Calculated properties

[DFT-r2SCAN] Sc4Co2Au [R-3m]: electrons per atom (filled shells, Sc 3d) = 1.9, band centre from the Fermi level (filled shells, Sc 3d) = -1.56 eV, electrons per atom (filled shells, Co 3d) = 7.9, band centre from the Fermi level (filled shells, Co 3d) = -1.72 eV, electrons per atom (filled shells, Au 5d) = 9.5, band centre from the Fermi level (filled shells, Au 5d) = -5.58 eV
[DFT-r2SCAN] Ca1 Ir1 La1 Pd1 [F-43m]: mean Bader charge (Ca) = 1.32 e, mean Bader charge (La) = 1.43 e, mean Bader charge (Ir) = -1.71 e, mean Bader charge (Pd) = -1.04 e
[r2SCAN+U] Bi2 Cu1 F11 [P-1]: formation energy = -1.99 eV/atom
[r2SCAN+rVV10] Se8 Ta3 V1 [R-3m]: field gradient Vzz (Ta) = -17.1 ×10²¹ V/m², field gradient's asymmetry (Ta) = 0.18, quadrupole coupling size (Ta) = 1309 MHz, highest NQR line (Ta) = 280 MHz, field gradient Vzz (V) = -3.35 ×10²¹ V/m², field gradient's asymmetry (V) = 0.10